DFT results

Formula; Symmetry; Method; Volume [Å3/atom]
Cr1 Rb3 Sc3 Te8; #166; r2SCAN+rVV10; 34.3